Formula & Method & Remark & Result \\
\hline
R-3c Cr2O3(01-12) on P63mc ZnO(10-10) & r²SCAN+rVV10 & - & separation work 1.30 J m-2; minimum atom–atom distance between film and substrate 1.96 Å; interface dipole potential -0.42 eV \\
Sn(100) on Ca-ended CaTiO3(010) (orthorhombic perovskite structure) & r²SCAN+rVV10 & this method failed a lab check: a work of adhesion's change between two substrates & ideal work of separation (W$_{sep}$) 0.67 J m-2; work of adhesion (capped at twice the metal surface energy) 0.67 J m-2; angle of contact 83 deg \\